{"formula": "Ti₃Cu₂Ga", "sg": "P4/mmm, tetragonal", "case": "Al_Ga defect, 1 out of 4", "xc": "SevenNet-0 (machine-learned potential)", "substitution energy [eV]": 0.06}
{"formula": "V₅Mo₃", "sg": "P4/mmm, tetragonal", "xc": "HSEsol", "density of states within about 0.4 eV of the Fermi level [states/eV per atom]": 0.855}
{"formula": "(001) LaZn₂In surface", "sg": "Pmma, orthorhombic", "case": "7.7-Å-thick slab", "xc": "r²SCAN", "remark": "doubtful", "density of states within about 0.2 eV of the Fermi level [states/eV per atom]": 0.685}
{"formula": "ZrIr₂Si", "case": "film, in (001) orientation,, film thickness ~10 Å, plane indexed on the ordered lattice, Ru replacing the outermost Ir atoms", "xc": "PBEsol", "mean distance to the nearest neighbour [Å]": 2.426, "height between the outermost atoms [Å]": 9.460, "distance from a replaced site to the nearest atom of the rest of the film [Å]": 2.296}